Calculated properties

HSE06 gives SrPdF6 [#148] a calculated least direct gap of 4.57 eV and a calculated band gap with spin-orbit coupling of 4.50 eV.

HSE06 predicts that PbVO(PO4) [P-1] has a sizes of the largest moments within atomic spheres (V) of 1.53 μB.

r²SCAN gives AuZn2 [#63] a plasma frequency of 8.20 eV, a rms Fermi velocity of 12.9 ×10⁵ m/s, a resistivity times mean free path of 9.63 ×10⁻¹⁶ Ω m², a lowest plasma frequency of 7.64 eV, a highest plasma frequency of 8.66 eV and a resistivity times mean free path along best axis of 8.76 ×10⁻¹⁶ Ω m².

r²SCAN gives Zn11In3 [#71] an interband ε2 (0.5 eV) of 214, an interband ε2 (0.75 eV) of 115, an interband ε2 (1 eV) of 69, an interband ε2 (1.25 eV) of 38, an interband ε2 (1.5 eV) of 25 and an interband ε2 (2 eV) of 14.